Simulation summary

tetragonal V2Pt3Zn (P4/mmm, #123)
functional: BLYP
remark: doubtful: it includes the strain energy of another functional's geometry
ΔHf: -0.53 eV/atom

tetragonal FeNi5(110) surface (P4/mmm, #123), 5.2 Å slab
functional: DFT (LDA)
workfunction: 4.89 eV

cubic LiCu3MnSe4 (P-43m, #215), bismuth atom occupying a manganese lattice site, site fraction 1/4
functional: PBEsol+DMFT
maximum dynamically screened moment of a d shell in the paramagnetic state: 3.637 μ_B
maximum short-time (τ = 0) d-shell moment: 3.816 μ_B

sillimanite (Al2SiO5), zinc atom occupying a silicon lattice site, site fraction 1/4
functional: r2SCAN+D3(BJ)-ATM
net spin magnetization integrated over the cell: 2 μ_B
largest local magnetic moment (spin contribution): 0.740 μ_B

La4AsPSe2 (C2)
functional: DFT-HSE06
average DOS within approximately ±0.4 eV of the Fermi level: 0.327 states/eV per atom

cubic CrRuIrGa(110) surface (F-43m, #216), 4.2 Å slab
functional: DFT-PBEsol
remark: not the ground state
largest local magnetic moment (spin contribution): 0.000 μ_B
spin polarisation of the electronic states near the Fermi level: 6.81 %

triclinic Cd3HgS4 (P1, #1), neutral cadmium monovacancy (site 4 of 6), 32-atom cell, chemical potentials of the pure elements
functional: r2SCAN+D3(BJ)+SOC
remark: doubtful: it includes the strain energy of another functional's geometry
ΔEf: 4.58 eV

orthorhombic CdHg3S2Te2 (Amm2, #38), neutral sulfur monovacancy, periodic cell with 32 atoms
functional: DFT-PBEsol
average outward displacement of the defect's nearest neighbors: -0.173 Å
largest host-atom relaxation distance: 2.267 Å

BaV3O8 (P21/m), Mn substituting for V (site 1 of 3), 1 in 12
functional: r2SCANh
net spin magnetization integrated over the cell: 6 μ_B
largest local magnetic moment (spin contribution): 2.615 μ_B

tetragonal Mg4RhGa (I4/mcm, #140), neutral magnesium monovacancy, periodic cell with 24 atoms
functional: mBEEF
average DOS within approximately ±0.4 eV of the Fermi level: 0.397 states/eV per atom

tetragonal ScZrZn2 (P4/mmm, #123), neutral zinc-on-zirconium antisite, 32-atom cell, chemical potentials of the pure elements
functional: PET-OMat-S (machine-learned potential)
ΔEf: 0.55 eV

ilmenite-type zinc metatitanate, palladium atom occupying a zinc lattice site, site fraction 1/8
functional: DFT (LDA)
net spin magnetization integrated over the cell: 1.998 μ_B
largest local magnetic moment (spin contribution): 1.148 μ_B